Calculated properties

A surface O atom (bonded to Si, and to Mo of the adsorbate; accepting an H bond from O; 1.0 Å below the adsorbate-free surface's top heavy atom) beside the adsorbed product of the step O-H* + (O)2MoCl3* → (O)3MoCl2* + HCl (earlier: MoCl5 binds at O-H and loses Cl as HCl, then the grafted group loses Cl as HCl to another O-H) on non-crystalline SiO2 carrying 4.1 OH per nm² of surface (surface concentration Γ = 0.69 nm⁻²) was studied in HSE06 ΔSCF on r²SCAN+rVV10 geometries (remark: its lab check passed, but had no case like this; one small patch, and a learned potential made the glass; the surface is metastable, as it has a lower form; the product may have lower forms), where its BE(O 1s) relative to E_vac of the surface prior to adsorption (single-line experimental calibration) equals 536.78 eV and its O 1s relative binding energy (substrate line set to zero) equals -1.39 eV.